Simulation summary

| Compound | Method | Remark | Reaction enthalpy at 298 K [kJ/mol] | Reaction entropy at 298 K and 1 bar [J/(mol K)] |
|---|---|---|---|---|
| gas-phase reaction SiH3OCH(CH2N(CH3)2)(CH3) → SiH3OCH(CH2NCH3)(CH3) + CH3 | PBE0-D3(BJ) | not checked against measurements | 318.6 | 191 |